Calculated properties

compound	system	functional	remark	result
H_i in a-In-Ga-O (In:Ga = 2:1)	number of atoms: 180, sample index: 4, Fermi level: CBM, reference: ½H2	DD-PBE0	a learned potential made the glass; the activation energy is too high, to judge by measurements	lowest formation energy plus long-range migration barrier (charge +1) 0.44 eV
H_i in a-InGaZnO4 (quench rate 270 K/ps)	number of atoms: 168, sample index: 5, Fermi level: CBM, reference: ½H2	HSE06	a learned potential made the glass; the activation energy is too high, to judge by measurements; the highest saddle's energy is only estimated	lowest formation energy plus long-range migration barrier (charge +1) 0.11 eV
interstitial H in amorphous In-Ga oxide (In:Ga = 1:5)	180-atom sample no. 7, Fermi level at the conduction band minimum, against ½H2	DD-PBE0	a learned potential made the glass; the activation energy is too high, to judge by measurements	lowest formation energy plus long-range migration barrier (charge +1) 1.33 eV
a-In-Ga-Zn-O (In:Ga:Zn = 3:1:1) containing an H_i defect	number of atoms: 168, sample index: 7, Fermi level: CBM, reference: ½H2	DD-PBE0	a learned potential made the glass; the activation energy is too high, to judge by measurements	lowest formation energy plus long-range migration barrier (charge +1) 0.13 eV
an O vacancy in amorphous In-Zn oxide (In:Zn = 5:1)	174-atom sample no. 4, Fermi level at the conduction band minimum, against ½O2	HSE06	a learned potential made the glass; not checked against measurements; corrected for the glass's own relaxation	lowest formation energy plus long-range migration barrier (charge +2) 2.24 eV
a-In-Ga-Zn-O (In:Ga:Zn = 2:1:1) containing an H_i defect	number of atoms: 171, sample index: 8, Fermi level: CBM, reference: ½H2	HISS	a learned potential made the glass; the activation energy is too high, to judge by measurements	lowest formation energy plus long-range migration barrier (charge +1) 0.49 eV
a-In-Ga-Zn-O (In:Ga:Zn = 3:2:1) containing an H_i defect	number of atoms: 174, sample index: 8, Fermi level: CBM, reference: ½H2	HSE06 (relaxed in HSE06)	a learned potential made the glass; the activation energy is too high, to judge by measurements	lowest formation energy plus long-range migration barrier (charge +1) 0.17 eV
interstitial H in amorphous In-W oxide (In:W = 14:1)	156-atom sample no. 1, Fermi level at the conduction band minimum, against ½H2	DD-PBE0	a learned potential made the glass; the activation energy is too high, to judge by measurements	lowest formation energy plus long-range migration barrier (charge +1) 0.25 eV
a-In-Ga-Zn-O (In:Ga:Zn = 2:2:1) containing an H_i defect	mean across samples, EF at CBM, reservoir ½H2	HSE06	a learned potential made the glass; the activation energy is too high, to judge by measurements	lowest formation energy plus long-range migration barrier (charge +1) 0.28 eV
a-In-Ga-Zn-O (In:Ga:Zn = 2:1:3) containing an H_i defect	number of atoms: 162, sample index: 4, Fermi level: CBM, reference: ½H2	DD-PBE0	a learned potential made the glass; the activation energy is too high, to judge by measurements; the highest saddle's energy is only estimated	lowest formation energy plus long-range migration barrier (charge +1) 0.29 eV
O-vacancy defect in an a-In-Ga-O film composition of In:Ga = 1:2 (atomic)	number of atoms: 180, sample index: 8, Fermi level: CBM, reference: ½O2	HSE06	a learned potential made the glass; not checked against measurements; corrected for the glass's own relaxation; a lower path may be missing	lowest formation energy plus long-range migration barrier (charge +2) 4.11 eV
oxygen vacancy in amorphous indium–gallium–zinc oxide (In:Ga:Zn atomic ratio 1:3:6)	number of atoms: 154, sample index: 7, Fermi level: CBM, reference: ½O2	HSE06 (relaxed in HSE06)	a learned potential made the glass; not checked against measurements	lowest formation energy plus long-range migration barrier (charge +2) 4.68 eV